Computed values

compound & system & method & remark & work function [eV] \\
\hline
carbon & substitutional B in a sheet, 1.85% B doping & PBE & doubtful: the k-mesh, or the interpolation on it, may be too coarse & 4.60 \\
ordered Ta$_{0.5}$Nb$_{0.5}$MoSe$_4$ & atomically thin sheet & PBEsol & - & 5.52 \\